Calculated properties

According to DFT-r2SCAN, Ca3InO2 (P63/mmc) has a net moment of 0.0 μB/atom. According to r2SCAN+rVV10, Rb3BaBi4O12 (P4/mmm) has a volume of 15 Å³/atom.